- La3MgO [Pm-3m, #221]: r2SCAN meta-GGA energy below which phonons contribute half of the electrical resistivity at 77 K 10 meV
- TiW3 [Immm, #71]: r2SCAN meta-GGA energy below which phonons contribute half of the electrical resistivity at 77 K 18 meV
- CaLaSn2 [Amm2, #38]: r2SCAN meta-GGA energy below which phonons contribute half of the electrical resistivity at 77 K 11 meV
- Y3Rh2AgIn3 [P-62m, #189]: r2SCAN meta-GGA energy below which phonons contribute half of the electrical resistivity at 77 K 10 meV
- V6RhGa [Pm-3]: r2SCAN meta-GGA energy below which phonons contribute half of the electrical resistivity at 77 K 22 meV
- Y3Ir2In3 [P-62m]: r2SCAN meta-GGA energy below which phonons contribute half of the electrical resistivity at 77 K 7.7 meV
- La3Pd3Ge [Imm2, #44]: r2SCAN meta-GGA energy below which phonons contribute half of the electrical resistivity at 77 K 7.7 meV
- Ta4AlC3 [P63/mmc]: r2SCAN meta-GGA energy below which phonons contribute half of the electrical resistivity at 77 K 16 meV
- Nb4NiSi [P4/mcc, #124]: r2SCAN meta-GGA energy below which phonons contribute half of the electrical resistivity at 77 K 16 meV
- ThCoGa [P-62m, #189]: r2SCAN meta-GGA energy below which phonons contribute half of the electrical resistivity at 77 K 12 meV
- Ca2Cu6P5 [I4/mmm, #139]: r2SCAN meta-GGA energy below which phonons contribute half of the electrical resistivity at 77 K 7.4 meV
- ErAl2Ge2 [P-3m1]: r2SCAN meta-GGA energy below which phonons contribute half of the electrical resistivity at 77 K 10 meV
- CaGa [Cmcm, #63]: r2SCAN meta-GGA energy below which phonons contribute half of the electrical resistivity at 77 K 6.5 meV
- ZrSiTe [P4/nmm]: PBEsol + SOC energy below which phonons contribute half of the electrical resistivity at 77 K 13 meV
- MoP2 (molybdenum diphosphide) [Cmc21, #36]: r2SCAN meta-GGA energy below which phonons contribute half of the electrical resistivity at 77 K 24 meV
- B2 W0.5Mo0.5 [Pm-3m, #221]: r2SCAN meta-GGA energy below which phonons contribute half of the electrical resistivity at 77 K 21 meV
- La3MgIn2 [P-3m1, #164]: r2SCAN meta-GGA energy below which phonons contribute half of the electrical resistivity at 77 K 5.5 meV
- MgRh4Zn2Ge [P4/mmm, #123]: r2SCAN meta-GGA energy below which phonons contribute half of the electrical resistivity at 77 K 15 meV
- ordered Ba0.5Sr0.5Si [Amm2, #38]: r2SCAN meta-GGA energy below which phonons contribute half of the electrical resistivity at 77 K 13 meV
- Pd3Te2 [R32]: PBEsol + SOC energy below which phonons contribute half of the electrical resistivity at 77 K 11 meV
- ordered Hf0.2Zr0.8C [I4/mmm, #139]: PBEsol + SOC energy below which phonons contribute half of the electrical resistivity at 77 K 19 meV
- SmNi4Si [Cmmm, #65]: r2SCAN meta-GGA energy below which phonons contribute half of the electrical resistivity at 77 K 17 meV
- Zr2Nb2Rh [I4/mmm, #139]: r2SCAN meta-GGA energy below which phonons contribute half of the electrical resistivity at 77 K 16 meV
- Mg3RhAu2In3 [P-62m, #189]: r2SCAN meta-GGA energy below which phonons contribute half of the electrical resistivity at 77 K 6.6 meV
- ThIrSi3 [I4mm]: PBEsol + SOC energy below which phonons contribute half of the electrical resistivity at 77 K 12 meV
- Y3Ni6Al2 [Im-3m, #229]: r2SCAN meta-GGA energy below which phonons contribute half of the electrical resistivity at 77 K 16 meV
- YPdAuSi2 [I-4m2, #119]: r2SCAN meta-GGA energy below which phonons contribute half of the electrical resistivity at 77 K 12 meV
- NbPd4 [I4/m, #87]: r2SCAN meta-GGA energy below which phonons contribute half of the electrical resistivity at 77 K 15 meV
- HfCo2Si2 [I4/mmm, #139]: r2SCAN meta-GGA energy below which phonons contribute half of the electrical resistivity at 77 K 14 meV
- Li5Tl2 [R-3m]: r2SCAN meta-GGA energy below which phonons contribute half of the electrical resistivity at 77 K 5.4 meV
- Ti4NbC4 [I4/m]: r2SCAN meta-GGA energy below which phonons contribute half of the electrical resistivity at 77 K 14 meV
- Hf2C [Fd-3m, #227]: PBEsol + SOC energy below which phonons contribute half of the electrical resistivity at 77 K 16 meV